compound & space group & system & theory & γ$_{surf}$ [J/m^2] \\
\hline
monoclinic ordered CuGa$_{0.5}$Al$_{0.5}$TeS (20-1) & C2 & - & r2SCAN & 0.54 \\
Ti3NbC & C2/m & (100) surface & r2SCAN & 2.14 \\
orthorhombic Te$_2$SO$_7$ (110) & Pmn2$_1$ & - & r2SCAN+rVV10 & 0.49 \\
PrZn2Ga2 & I4/mmm & (110) surface & r2SCAN & 1.33 \\